First-principles data

We ran HSE06 on TaMoN2 [Pmma] and found that its electronic DOS in a window of about ±0.2 eV centered on the Fermi energy is 0.371 states/eV per atom. When Sc₂CoAg [No. 123] (under 1.5 GPa pressure) is calculated with LDA, the electronic DOS in a window of about ±0.2 eV centered on the Fermi energy is 0.783 states/eV per atom, the mean Fermi speed is 3.759 10⁵ m/s, the spin polarization near the Fermi level is -1.48 % and the maximum site-projected spin moment is 0.312 Bohr magnetons.